Simulation summary

With DFT-r2SCAN, we obtain for H-decorated O vacancy near the interface of amorphous HfO2 on amorphous In2O3 (1.0 Å deep in a-HfO2, measured from interface 1) (remark: one site in one model; one charge is only metastable; the passivant doesn't stay bonded at the defect; a nearby site is lower; a lower state of another sort isn't counted; its depth differs with its charge; the same calculation in HSE06 missed its lab check) a transition level above valence band of amorphous In2O3 (+3/+1) of 1.84 eV.